Simulation summary

Calculations on the reaction O-H* + Fe(iPr-amd)2 → O-Fe(iPr-amd)* + HiPr-amd (first ligand exchange; iPr-amd = N,N'-diisopropylacetamidinato) on hydroxylated α-Al2O3 substrate, (0001) face, bridging OH site density 15.3 nm⁻² (1.37 nm² surface cell) with ωB97M-V//r²SCAN+rVV10 (remark: r2SCAN+rVV10 missed its lab check on barriers) yield an overall barrier (largest rise from any state to a later one, desorption included) of 1.14 eV.